AlF3, recoiling Al atom, α-AlF3 structure, bonded to 6 F, 176-atom cell at 0 K, kicked along [0.3 0.7 -1 0.59], 9° from pointing at a bonded neighbour, on a line that passes 0.3 Å from the F atom 1.8 Å ahead, one trajectory after a recoil of 67.5 eV by HSE06 on r2SCAN geometries (remark: not checked against measurements) => total formation energy of the relaxed residual defects 5.47 eV
amorphous In-Ga-Zn-O (In:Ga:Zn = 1:3:2), In atom (with a share of the trapped electrons; neighbours O at 2.09, 2.13 and 2.19 Å; nearest metal Zn at 2.59 Å; 1.83 Å from the defect) at an O vacancy (charge 0; the missing O was bonded to 2 In, 1 Ga and 1 Zn; nearest metals In at 1.8 Å, Zn at 1.9 Å, In at 2.3 Å, Zn at 3.2 Å and Ga at 3.2 Å) by LAK ΔSCF on r2SCAN geometries (remark: not checked against measurements; a learned potential made the glass; includes a lasting rearrangement of the glass) => ΔBE(In 3d) relative to the In mean in the defect-free film -0.62 eV
Sb2 Te3, PKA on the Te sublattice, tetradymite, CN = 6 (Sb), 140-atom cell, T = 0 K, r2SCAN+rVV10 cell parameters, knock-on direction ≈3° off [10-10] and 36° off the line to a bonded neighbour, straight path missing the Sb atom 2.6 Å ahead by 1.9 Å, E_PKA = 10.9 eV, single trajectory by r2SCAN molecular dynamics => E_kin of the PKA at 7.97 fs 10.68 eV, E_kin of the PKA at 10.77 fs 10.49 eV, E_kin of the PKA at 16.45 fs 9.92 eV, E_kin of the PKA at 25.37 fs 8.45 eV, E_kin of the PKA at 35.23 fs 6.35 eV, E_kin of the PKA at 55.64 fs 3.71 eV
a-HfOF2, reaction Hf* + 4 F* + 2 HCOOH(g) → Hf vacancy + HfF2(HCOO)2(g) + 2 HF(g) at a top Hf atom (originally bonded to 6 F), A = 1.39 nm² per surface cell by rev-vdW-DF2//r2SCAN+rVV10 (remark: r2SCAN+rVV10 missed its lab check on which materials etch; one site of one small amorphous model) => ΔE_rxn per atom removed (overall reaction) 2.70 eV
vacant O site near the interface of SiO2 on the (110) surface of Si0.75Ge0.25 strained to Si, SiO2 (amorphous), 5.1 Å in from interface 1, site with silicon coordination 2, μe at the Si0.75Ge0.25 valence band top, energy referred to O2 molecules by HISS (remark: one site in one model; its rebonding leaves an atom further out short of a bond; the defect moves or rebonds away from this site; not converged with the cell's size; not checked against measurements) => E^f (q = +2) 6.83 eV
amorphous SiO2 surface with 1.4 free OH/nm², etch step (*O)SiF3 + HF(g) + H2O(g) → *OH + H2O(g) + SiF4(g) (HF breaking the last Si-O back bond, with H2O as the proton's relay; once the site has reacted with 2 HF), initial d(Si-F) = 1.56, 1.57, 1.58 Å and d(Si-O) = 1.59 Å at the reacting Si, 1.59 Å bond broken, cell area 1.45 nm² by r2SCAN+rVV10 (remark: one patch of a glass that a learned potential made; one site of one small amorphous model; the surface is metastable, as it has a lower form) => highest occupied orbital energy of the initial slab on the absolute vacuum scale -7.97 eV, slab conduction band minimum (CBM) including surface states, relative to vacuum, before reaction -2.32 eV, highest occupied eigenvalue of the reacted slab, referenced to the vacuum level, with no gas-phase products present -7.72 eV, E_LUMO − E_vac of the slab (after the step, any gaseous product desorbed) -2.12 eV
wet-etch step in which aqueous HF2⁻ breaks the In-O bond of In(OH)2(H2O)-OGa(OH)2(H2O) (cluster model of an IGZO- or ITO-type oxide of In, Ga, Zn or Sn), plus 3 explicit H2O, etchant conc. 1 M, route beginning with attachment of the incoming group to the metal by ωB97M-V/SMD//B3LYP-D4 (remark: this method missed its lab check; includes the metal's uptake of water; the metal may hold too few waters; forms with a further bridge, which can be much lower, were left out) => ΔG of TS2 vs. separated reactants (In–F formation, 25 °C) -44.1 kJ/mol
amorphous ternary oxide containing gallium and zinc in a mole ratio of 2 to 1, O atom (bonded to 2 Ga and 1 Zn; to 3 Ga without the defect; 2.54 Å from the defect) at interstitial H (charge +1; as a hydroxyl; nearest metals Ga at 2.4 Å, Zn at 2.5 Å, Zn at 2.6 Å, Ga at 2.7 Å and Ga at 3.0 Å) by DFT-r2SCAN (remark: not checked against measurements; a learned potential made the glass; includes a lasting rearrangement of the glass; without the cell's charged background, about 0.2 eV higher per unit of positive charge; with the core hole its sign may differ) => O 1s BE shift (initial state only) vs. mean O BE of the defect-free film -0.90 eV, initial-state chemical shift of the O 1s XPS binding energy from the same atom's defect-free value -1.11 eV
ferroelectric orthorhombic HfO2, defect pair of a Ti atom occupying a Hf lattice site and the O self-interstitial, charge -1, spin 1/2, about C1 symmetry, nucleus: Ti with 7 O at 1.86 to 2.44 Å, part of the defect, 2.96 Å from the atom with the most spin by PBEsol on HSE06 geometries (remark: not checked against measurements; this charge is never the stable one; the electron may be partly the host's own) => quadrupole coupling constant eQV_zz/h for titanium-47 39.9 MHz
alpha-Al2O3 in R-3c, no. 167, defect pair of a Hf atom occupying an Al lattice site and a Mg atom occupying an Al lattice site, charge -1, spin 1/2, about C3 symmetry, nucleus: Al with 6 O at 1.85 to 1.98 Å, 5.07 Å from the atom with the most spin, mean of 3 alike by DFT-HSE06 (remark: the isotropic part lacks core polarization) => principal ²⁷Al hyperfine coupling of smallest magnitude 3.37 MHz, aluminum-27 A-tensor principal value ranked second by magnitude 3.50 MHz, largest-magnitude principal value of the ²⁷Al hyperfine tensor 4.31 MHz
NO adsorbed on Ir(111) precovered with 2.5 Me-amd per nm², 1.61 nm² cell, Me-amd: N,N'-dimethylacetamidinate by r2SCAN+rVV10//rev-vdW-DF2 (remark: the same calculation in rev-vdW-DF2 missed its lab check on clean surfaces) => E_ads (negative if bound) -2.52 eV
sinoite (Si2N2O), Sc atom occupying a Si lattice site, total magnetic moment 1 μB for q = 0 and 0 μB for q = -1 by DD-r2SCAN (remark: such values missed their lab check) => E_rel (q = 0, from the q = -1 geometry) 1.07 eV, Huang–Rhys factor on the q = 0 potential energy surface, starting from the q = -1 structure 23, effective phonon frequency ħΩ for charge state 0 in the 0/-1 configuration coordinate diagram 40 meV, E_rel (q = -1, from the q = 0 geometry) 1.29 eV, Huang–Rhys factor on the q = -1 potential energy surface, starting from the q = 0 structure 23, effective phonon frequency ħΩ for charge state -1 in the 0/-1 configuration coordinate diagram 49 meV
layered hexagonal AlN alloyed with Zn and Ti (16.7% and 16.7% of the cation sublattice, respectively), flat layers imposed, on a wurtzite-phase (0001) template at 0% epitaxial strain, single quasirandom Al32Zn8Ti8N48 supercell by r2SCAN+rVV10 => volume/cation 19.55 Å³, axial ratio 1.426, mean in-plane stress (tensile positive) -28.7 GPa
fluorinated In2O3(111) surface of the bixbyite phase at a F coverage of 3.4 nm⁻², ligand transfer F* + Hacac → acac* + HF, which hands acac to a top In atom (originally bonded to 3 O and 3 F), A = 1.78 nm² per surface cell by r2SCAN+rVV10 (remark: not checked against measurements) => energy of the deepest minimum found relative to the separated reactants -1.49 eV
amorphous In-Ga-Zn-O (In:Ga:Zn = 3:2:1), O atom (of a hydroxyl; neighbours Zn at 2.03 Å (which has 4 O), In at 2.23 Å (5 O), In at 2.24 Å (6 O); H at 0.969 Å; 0.97 Å from the defect) at interstitial H (charge +1; as a hydroxyl; nearest metals Zn at 2.3 Å, In at 2.4 Å, In at 2.6 Å, In at 2.7 Å and In at 3.5 Å), 1 eV smearing, energy calibration from the experimental ZnO peak position by LAK with a full core hole on r2SCAN geometries (remark: such values missed their lab check; a learned potential made the glass) => leading-edge position of the O K-edge XAS at σ_abs = 0.25 Mb 533.20 eV, O K-edge XAS centroid (528–548 eV) 539.29 eV, energy of the 1st of 3 peaks in the oxygen K-edge X-ray absorption spectrum 534.6 eV, E_peak (O K-edge XAS, 2nd of 3 peaks) 539.1 eV, oxygen K-edge NEXAFS peak position (3rd peak out of 3) 541.6 eV
Hf1 O4 Zr1 in P-1, no. 2, Pt atom occupying a Zr lattice site, chemically ordered alloy by r2SCAN with HSE06 band edges => ZPL of the conduction-band-to-defect transition (initial charge state -1) 2.86 eV, relaxation energy for electron capture in charge state -1 2.59 eV, mean phonon energy Eph for capture of an electron by the -1 charge state 30 meV, classical CC-diagram barrier to nonradiative electron trapping by a defect of charge -1 0.01 eV